Q: What does DFT (r2SCAN) give for a neutral I-on-Mn antisite in I₆MnRb₂ (space group #225) (calculated in a cell of 36 atoms)?
A: The mean outward relaxation of the nearest neighbours around the defect is 0.184 Å and the greatest distance moved by any host atom is 0.883 Å.

Q: What does r2SCAN+rVV10 give for a neutral In-on-Al antisite (site 2 of 3) in Al₃GaIn₃P₇ (space group #8) (42-atom simulation cell, with respect to the elemental phases)?
A: The ΔEf is 0.7 eV.

Q: What does DFT-PBEsol give for Ir-site Cu in Fe₇Ir (space group #123) (1 in every 4 substituted)?
A: The unit-cell parameter a is 4.004 Å, the c lattice constant is 5.696 Å, the ⟨d⟩ from the doped site to its 8 NNs is 2.456 Å and the per-atom volume change ΔV/V0 is -1.405 %.

Task: estimate the DFT-PBEsol result for a (010)-oriented Br₄I₂Rb₂Ti surface (space group #12) (15.0 Å thick film).
Answer: CBM depth below vacuum 4.8 eV

Task: estimate the DFT (LDA) result for neutral O at an interstitial site in CuMg₅Zn₄ (space group #123) (calculated in a cell of 40 atoms).
Answer: average DOS within approximately ±0.4 eV of the Fermi level 0.284 states/eV per atom

Q: What does DD-PBE0 give for Br₄ClI₃ (space group #44)?
A: The calculated bandgap energy is 2.0 eV.

Q: What does DFT-PBEsol give for a (100)-oriented AgBaCuSb₂ surface (space group #129) (7.1 Å thick film)?
A: The average DOS within approximately ±0.2 eV of the Fermi level is 0.443 states/eV per atom.

Q: What does hybrid DFT (HSE06) give for Ru substituting for Y in rock-salt YN (space group Fm-3m) (6.25% Ru) (remark: doubtful: the run may have ended in a false, metastable or unconverged electronic or spin state)?
A: The calculated maximum bandgap in the neighbourhood of the Fermi energy is 0.705 eV and the calculated HOMO-LUMO gap is 0.000 eV.
In the lab, undoped YN (Fm-3m) shows a band gap of 1.5 eV.

Task: estimate the r2SCAN+rVV10 result for FeCo4Pd5PtCu (space group Pm) (remark: doubtful: it includes the strain energy of another functional's geometry).
Answer: excess enthalpy over a mechanical mixture of Pmm2 FeCo₄Pt₆Cu and Pmm2 FeCo₄Pd₆Cu -7.099 meV/atom

Task: estimate the DFT (r2SCAN) result for a (10-10)-oriented AuIr₂Mg₃Y₃ surface (space group #189) (19.1 Å thick film).
Answer: calculated bandgap energy 0.0 eV

Q: What does DFT (r2SCAN) give for a (11-20)-oriented ordered Ga₀.₄Al₀.₆P₀.₂As₀.₈ surface (space group #160) (4.0 Å thick film)?
A: The surface energy per unit area is 0.7 J m⁻².

Q: What does DFT (LDA) give for InGeTe3 (space group R-3)?
A: The me* is 0.08 m_0.

Q: What does hybrid DFT (HSE06) give for a neutral vacancy on the Sc sublattice (10-fold site) in Sc₃Si₅ (space group #1) (supercell size: 32 atoms, chemical potential limit: Si-rich) (remark: doubtful: it includes the strain energy of another functional's geometry)?
A: The ΔEf is 2.1 eV.

Task: estimate the PET-MAD-S 1.6 (machine-learned potential) result for Al₅CuIr₄ (space group #123).
Answer: compression modulus 179 GPa

Task: estimate the DFT (r2SCAN) result for a neutral Te-on-Hg antisite in KNaHgTe2 (space group I-4m2) (25-atom cell, from the pure elements).
Answer: ΔEf 0.9 eV

Q: What does DFT-PBEsol give for a (100)-oriented AgMgSr surface (space group #129) (11.3 Å thick film)?
A: The average DOS within approximately ±0.2 eV of the Fermi level is 0.627 states/eV per atom.

Task: estimate the DFT-PBEsol result for C₄SiTi₂W (space group #156).
Answer: elastic constant C33 294.1 GPa, elastic constant C44 43.75 GPa, Poisson's ratio νH in the Hill approximation 0.366, longitudinal sound velocity vl (polycrystalline) 6.772 km/s, transverse sound velocity vt of the polycrystalline aggregate 3.117 km/s and elastic-constant Debye temperature TD 454.6 K

Task: estimate the hybrid DFT (HSE06) result for Pt-site Au in LaMgPt (space group #129) (1 in every 8 substituted).
Answer: average DOS within approximately ±0.4 eV of the Fermi level 0.541 states/eV per atom

Q: What does hybrid DFT (HSE06) give for a neutral Ge vacancy (next to 2 Ge) in La3PdGe3 (space group Imm2) (35-atom cell)?
A: The average DOS within approximately ±0.4 eV of the Fermi level is 0.584 states/eV per atom.

Q: What does mBEEF give for a (100)-oriented GeOSc surface (space group #129) (7.4 Å thick film) (remark: doubtful: it includes the strain energy of another functional's geometry)?
A: The surface energy per unit area is 1.1 J m⁻².

Task: estimate the TM result for a neutral vacancy on the In sublattice in AuIn₂La₃Mg₃ (space group #157) (27-atom simulation cell, with respect to the elemental phases) (remark: doubtful: it includes the strain energy of another functional's geometry).
Answer: ΔEf 2.0 eV

Q: What does hybrid DFT (HSE06) give for Pd-site Fe (next to 4 Mn and 8 Pt) in MnPd₃Pt₄ (space group #12) (1 in every 12 substituted)?
A: The average DOS within approximately ±0.4 eV of the Fermi level is 0.545 states/eV per atom, the near-EF spin polarization is -19.51 %, the total magnetic moment per cell is 29.6 μ_B and the max. atomic spin moment ms is 4.269 μ_B.

Q: What does hybrid DFT (HSE06) give for LaScCo2GeSi (space group Imm2)?
A: The V/N is 18 A^3/atom.

Q: What does PET-MAD-S 1.6 (machine-learned potential) give for La₃Zn₂ (space group #139) (remark: without LO-TO splitting)?
A: The ω_max(Γ) is 112 cm⁻¹.